DFT results

Task: estimate the r2SCAN result for the neutral Va_S defect in HfSr2S4 (Pbca) (sulfur-rich environment).
Answer: energy of formation 3.60 eV